Cs3Ag2PbCl9 in P-3m1 / HSE06 hybrid DFT / calculated band gap: 0.00 eV
La2SnF8 in C2/m, No. 12 / r2SCAN meta-GGA / calculated band gap: 4.67 eV
CrNb4S8 in P6_3/mmc, No. 194 / HSE06 hybrid DFT / calculated band gap: 0.00 eV
TlTmSe2 in R-3m, No. 166 / GW (G0W0@r2SCAN) (remark: 4f levels left out) / calculated band gap: 2.09 eV
NdBi in Fm-3m / HSE06 hybrid DFT (remark: 4f levels left out) / calculated band gap: 0.00 eV
Zr3Ru3Ge2Si in P-62m / r2SCAN meta-GGA / calculated band gap: 0.00 eV
K3In2I5 in C2/m, No. 12 / r2SCAN+rVV10 / calculated band gap: 2.59 eV
Ba6Ga3O in P2_1, No. 4 / HSE06 hybrid DFT / calculated band gap: 0.00 eV